According to r2SCAN ΔSCF, an O atom (neighbours Ga at 1.84 Å (which has 4 O), In at 2.10 Å (5 O), In at 2.13 Å (6 O)) in a-InGaZnO4 cooled at a rate of 270 × 10¹² K/s (defect-free, quenched sample 8) (remark: not checked against measurements; a learned potential made the glass) has a ΔBE(O 1s) relative to the O mean in the defect-free film of 0.27 eV.